{"compound": "oxygen vacancy in amorphous In–Ga–Zn–O (In:Ga:Zn = 1:3:6)", "system": "independent structural model 7 with 154 atoms", "method": "HSE06 + transition-state theory with r²SCAN prefactors", "remark": "a learned potential made the glass; not checked against measurements; corrected for the glass's own relaxation", "log10 of the effective defect diffusivity in cm²/s at 100 °C, Fermi level at the conduction band minimum, including trapping at charge 0": -33.0}